Simulation summary

monoclinic Mg$_2$Pt$_3$Zn$_2$ (space group C2/m) | DFT (r2SCAN) | average Bader volume per Mg atom: 5.4 Å3 | average Bader volume per Pt atom: 25.0 Å3 | average Bader volume per Zn atom: 13.9 Å3
orthorhombic Mg$_3$InSn$_2$ (space group Cmmm) | DFT (r2SCAN) | density of states at the Fermi level with spin-orbit coupling: 0.39 per eV per atom
orthorhombic (O$_2$)Bi$_2$F$_6$ (space group Cmce) | r2SCAN+rVV10 shifted to the HSE06 gap | direct absorption onset at α = 1 μm⁻¹: 4.00 eV | calculated optical absorption onset relative to E$_g$: 0.15 eV | direct absorption onset at α = 10 μm⁻¹: 4.09 eV | direct-transition absorption coefficient α(589 nm): 0.00 per μm | η$_{max}$ of an ideal 0.5 μm thick solar cell (direct transitions only): 0.0 %
monoclinic Mg$_2$Rh$_3$Al$_5$ (space group C2/c) | DFT (r2SCAN) | resistivity × MFP, worst axis: 30.5 ×10⁻¹⁶ Ω m²
tetragonal YCu$_2$Zn$_2$ (space group I4/mmm) | DFT (r2SCAN) | nearest-neighbour bond length d(Cu–Zn): 2.42 angstrom | nearest-neighbour bond length d(Y–Cu): 3.04 angstrom
LaScPt2Si2 (space group P-3m1) | DFT (r2SCAN) | ratio of absorption cross-section to particle volume for a small sphere suspended in water at wavelengths of 400 to 700 nm: 16 μm²/μm³ | ratio of absorption cross-section to particle volume for a small sphere suspended in water at wavelengths of 700 to 1350 nm: 7.3 μm²/μm³
Sc6CuAs2 (space group P-62m) | DFT (r2SCAN) | average QTAIM charge of Sc: 1.24 e | average QTAIM charge of Cu: -2.98 e | average QTAIM charge of As: -2.23 e
monoclinic RbMoBr$_3$Cl$_3$ (space group Cm) | hybrid DFT (HSE06) | calculated VBM–CBM gap: 1.21 eV
monoclinic CoPdPt (space group C2/m) | DFT (r2SCAN) | magnitude of C$_Q$(Pd): 43.5 MHz | maximum palladium nuclear quadrupole resonance (NQR) frequency: 13.0 MHz
tetragonal ScGeO (space group P4/nmm) | DFT (r2SCAN) | bulk elastic modulus: 108 GPa
orthorhombic Sr$_2$Pd$_2$Zn (space group Immm) | DFT (r2SCAN) | average Bader volume per Sr atom: 20.4 Å3 | average Bader volume per Pd atom: 28.6 Å3 | average Bader volume per Zn atom: 22.1 Å3
rhombohedral Ca$_4$IrO$_6$ (space group R$\bar{3}$c) | hybrid DFT (HSE06) | calculated E$_g$ (direct): 1.34 eV